Simulation summary

OH-terminated a-MoO3 (4.1 OH/nm²) as a model for molybdenum native oxide, reaction O-H* + Hf(MeCp)2Me2 → O-Hf(MeCp)Me2* + MeCpH (Hf(MeCp)2Me2 = dimethylbis(methylcyclopentadienyl)hafnium), cell footprint 1.46 nm²; rev-vdW-DF2//r2SCAN+rVV10 (remark: r2SCAN+rVV10 missed its lab check on barriers; from a constrained structure, not a true saddle; one patch of a glass that a learned potential made); ΔE‡ (from the adsorbed state): 0.84 eV; TS energy relative to separated reactants: 0.04 eV
bare TiN(100) surface, reaction [C6H6N]* + GaMe3 → Me* + [C6H6N]GaMe2 (GaMe3 = trimethylgallium) at a full inhibitor layer of aniline (bound by aniline → C6H6N* + ½ H2; 4.5 per nm²), cell footprint 1.78 nm²; optB88-vdW//r2SCAN+rVV10 (remark: not checked against measurements; a higher saddle may lie on the way; from a constrained structure, not a true saddle); TS energy relative to separated reactants: 2.03 eV; ΔE‡ (from the adsorbed state): 2.58 eV